First-principles data

We ran r²SCAN + T-matrix and Boltzmann transport on Si on Ga's site in zinc-blende GaP (F-43m) (charge +1, no free-carrier scattering, 1e20 defects/cm³) (remark: this method missed its lab check on dopants that give free carriers; the defect's scattering is probably a little low) and found that its mean phonon-defect scattering rate from the force-constant change alone (0.5 THz) is 0.00074 ns⁻¹, its mean phonon-defect scattering rate from the force-constant change alone (1 THz) is 0.012 ns⁻¹, its mean phonon-defect scattering rate from the force-constant change alone (1.5 THz) is 0.082 ns⁻¹, its mean phonon-defect scattering rate from the force-constant change alone (2 THz) is 0.54 ns⁻¹ and its mean phonon-defect scattering rate from the force-constant change alone (3 THz) is 11 ns⁻¹.

We ran PBEsol (partly with r²SCAN force constants) + T-matrix and Boltzmann transport on Zn-site Sc in zincite (zinc oxide) (charge +1, no free-carrier scattering, 1e20 defects/cm³) (remark: the same calculation in r2SCAN missed its lab check on dopants that give free carriers; the defect's scattering is probably a little low) and found that its mean phonon-defect scattering rate from the force-constant change alone (1.5 THz) is 1.4 ns⁻¹, its mean phonon-defect scattering rate from the force-constant change alone (2 THz) is 5.0 ns⁻¹, its mean phonon-defect scattering rate from the force-constant change alone (3 THz) is 15 ns⁻¹ and its mean phonon-defect scattering rate from the force-constant change alone (4 THz) is 10 ns⁻¹.

We ran HSE06 (partly with r²SCAN force constants) + T-matrix and Boltzmann transport on the H interstitial in cubic boron arsenide (#216) (neutral, 1 unpaired electron, 1e20 defects/cm³) (remark: the same calculation in r2SCAN missed its lab check; leaves out scattering by the defect's spin or reorientation; from a small supercell, whose images affect the defect strongly; rough, as an atom is too loosely held to be harmonic) and found that its mean phonon-defect scattering rate from the force-constant change alone (1.5 THz) is 0.25 ns⁻¹, its mean phonon-defect scattering rate from the force-constant change alone (2 THz) is 0.92 ns⁻¹, its mean phonon-defect scattering rate from the force-constant change alone (3 THz) is 9.1 ns⁻¹, its mean phonon-defect scattering rate from the force-constant change alone (4 THz) is 89 ns⁻¹, its mean phonon-defect scattering rate from the force-constant change alone (6 THz) is 40 ns⁻¹ and its mean phonon-defect scattering rate from the force-constant change alone (8 THz) is 27 ns⁻¹.

When the Mo interstitial in carbon (#227) (neutral, 1e20 defects/cm³) is calculated with r²SCAN + T-matrix and Boltzmann transport (remark: this method missed its lab check), the mean phonon-defect scattering rate from the force-constant change alone (4 THz) is 0.36 ns⁻¹, the mean phonon-defect scattering rate from the force-constant change alone (6 THz) is 1.9 ns⁻¹, the mean phonon-defect scattering rate from the force-constant change alone (8 THz) is 6.2 ns⁻¹, the mean phonon-defect scattering rate from the force-constant change alone (12 THz) is 41 ns⁻¹, the mean phonon-defect scattering rate from the force-constant change alone (16 THz) is 200 ns⁻¹ and the mean phonon-defect scattering rate from the force-constant change alone (24 THz) is 160 ns⁻¹.

When interstitial Li in 3C-SiC (F-43m) (charge +1, no free-carrier scattering, 1e20 defects/cm³) is calculated with r²SCAN + T-matrix and Boltzmann transport (remark: this method missed its lab check on dopants that give free carriers; the defect's scattering is probably a little low), the mean phonon-defect scattering rate from the force-constant change alone (2 THz) is 0.034 ns⁻¹, the mean phonon-defect scattering rate from the force-constant change alone (3 THz) is 0.19 ns⁻¹, the mean phonon-defect scattering rate from the force-constant change alone (4 THz) is 0.66 ns⁻¹, the mean phonon-defect scattering rate from the force-constant change alone (6 THz) is 3.6 ns⁻¹, the mean phonon-defect scattering rate from the force-constant change alone (8 THz) is 17 ns⁻¹ and the mean phonon-defect scattering rate from the force-constant change alone (12 THz) is 62 ns⁻¹.

When Ga-site Zn in α-gallium oxide (#167) (charge -1, no free-carrier scattering, 1e20 defects/cm³) is calculated with r²SCAN + T-matrix and Boltzmann transport (remark: this method missed its lab check on dopants that give free carriers; the defect's scattering is probably a little low), the mean phonon-defect scattering rate from the force-constant change alone (1.5 THz) is 0.14 ns⁻¹, the mean phonon-defect scattering rate from the force-constant change alone (2 THz) is 0.48 ns⁻¹, the mean phonon-defect scattering rate from the force-constant change alone (3 THz) is 5.3 ns⁻¹, the mean phonon-defect scattering rate from the force-constant change alone (4 THz) is 29 ns⁻¹, the mean phonon-defect scattering rate from the force-constant change alone (6 THz) is 32 ns⁻¹ and the mean phonon-defect scattering rate from the force-constant change alone (8 THz) is 59 ns⁻¹.

When O-site H in baddeleyite (zirconia) (threefold O site, charge +1, no free-carrier scattering, 1e20 defects/cm³) is calculated with r²SCAN + T-matrix and Boltzmann transport (remark: this method missed its lab check on dopants that give free carriers; the defect's scattering is probably a little low; the host's anharmonic force constants fit less well than usual), the mean phonon-defect scattering rate from the force-constant change alone (1.5 THz) is 0.63 ns⁻¹, the mean phonon-defect scattering rate from the force-constant change alone (2 THz) is 2.0 ns⁻¹, the mean phonon-defect scattering rate from the force-constant change alone (3 THz) is 15 ns⁻¹, the mean phonon-defect scattering rate from the force-constant change alone (4 THz) is 37 ns⁻¹, the mean phonon-defect scattering rate from the force-constant change alone (6 THz) is 68 ns⁻¹ and the mean phonon-defect scattering rate from the force-constant change alone (8 THz) is 84 ns⁻¹.

When Li on In's site in ZnInGaO4 (R3m) (ordered model, charge -2, no free-carrier scattering, 1e20 defects/cm³) is calculated with r²SCAN + T-matrix and Boltzmann transport (remark: this method missed its lab check on dopants that give free carriers; the defect's scattering is probably a little low; the real, disordered material conducts heat much less well; rough, as an atom is too loosely held to be harmonic), the mean phonon-defect scattering rate from the force-constant change alone (0.5 THz) is 0.075 ns⁻¹, the mean phonon-defect scattering rate from the force-constant change alone (1 THz) is 1.3 ns⁻¹, the mean phonon-defect scattering rate from the force-constant change alone (1.5 THz) is 48 ns⁻¹, the mean phonon-defect scattering rate from the force-constant change alone (2 THz) is 24 ns⁻¹, the mean phonon-defect scattering rate from the force-constant change alone (3 THz) is 66 ns⁻¹ and the mean phonon-defect scattering rate from the force-constant change alone (4 THz) is 84 ns⁻¹.

When Al-site Na in wurtzite aluminum nitride (charge -2, no free-carrier scattering, 1e20 defects/cm³) is calculated with PBEsol (partly with r²SCAN force constants) + T-matrix and Boltzmann transport (remark: the same calculation in r2SCAN missed its lab check on dopants that give free carriers; the defect's scattering is probably a little low), the mean phonon-defect scattering rate from the force-constant change alone (2 THz) is 0.63 ns⁻¹, the mean phonon-defect scattering rate from the force-constant change alone (3 THz) is 3.9 ns⁻¹, the mean phonon-defect scattering rate from the force-constant change alone (4 THz) is 26 ns⁻¹, the mean phonon-defect scattering rate from the force-constant change alone (6 THz) is 160 ns⁻¹, the mean phonon-defect scattering rate from the force-constant change alone (8 THz) is 120 ns⁻¹ and the mean phonon-defect scattering rate from the force-constant change alone (12 THz) is 120 ns⁻¹.

When B-site As in zinc-blende boron phosphide (charge +1, 1 unpaired electron, no free-carrier scattering, 1e20 defects/cm³) is calculated with r²SCAN + T-matrix and Boltzmann transport (remark: this method missed its lab check on dopants that give free carriers; leaves out scattering by the defect's spin or reorientation), the mean phonon-defect scattering rate from the force-constant change alone (1.5 THz) is 0.11 ns⁻¹, the mean phonon-defect scattering rate from the force-constant change alone (2 THz) is 0.37 ns⁻¹, the mean phonon-defect scattering rate from the force-constant change alone (3 THz) is 2.5 ns⁻¹, the mean phonon-defect scattering rate from the force-constant change alone (4 THz) is 15 ns⁻¹, the mean phonon-defect scattering rate from the force-constant change alone (6 THz) is 200 ns⁻¹ and the mean phonon-defect scattering rate from the force-constant change alone (8 THz) is 110 ns⁻¹.

When a substitutional Au atom in c-silicon (charge +1, no free-carrier scattering, 1e20 defects/cm³) is calculated with r²SCAN + T-matrix and Boltzmann transport (remark: this method missed its lab check on dopants that give free carriers; rough, as its electronic state depends on the k-points; rough, as an atom is too loosely held to be harmonic; sensitive to a small gap between the defect's levels), the mean phonon-defect scattering rate from the force-constant change alone (1 THz) is 500 ns⁻¹, the mean phonon-defect scattering rate from the force-constant change alone (1.5 THz) is 330 ns⁻¹, the mean phonon-defect scattering rate from the force-constant change alone (2 THz) is 110 ns⁻¹, the mean phonon-defect scattering rate from the force-constant change alone (3 THz) is 65 ns⁻¹, the mean phonon-defect scattering rate from the force-constant change alone (4 THz) is 120 ns⁻¹ and the mean phonon-defect scattering rate from the force-constant change alone (6 THz) is 120 ns⁻¹.

When Mg-site Sb in periclase (magnesium oxide) (charge +3, no free-carrier scattering, 1e20 defects/cm³) is calculated with PBEsol (partly with r²SCAN force constants) + T-matrix and Boltzmann transport (remark: the same calculation in r2SCAN missed its lab check on dopants that give free carriers; the defect's scattering is probably a little low), the mean phonon-defect scattering rate from the force-constant change alone (2 THz) is 0.72 ns⁻¹, the mean phonon-defect scattering rate from the force-constant change alone (3 THz) is 3.0 ns⁻¹, the mean phonon-defect scattering rate from the force-constant change alone (4 THz) is 6.9 ns⁻¹, the mean phonon-defect scattering rate from the force-constant change alone (6 THz) is 61 ns⁻¹, the mean phonon-defect scattering rate from the force-constant change alone (8 THz) is 140 ns⁻¹ and the mean phonon-defect scattering rate from the force-constant change alone (12 THz) is 240 ns⁻¹.